Computed values

| Crystal | Space group | Theory | K0 [GPa] |
|---|---|---|---|
| Ni₂BaP₂ | I4/mmm | r²SCAN | 81 |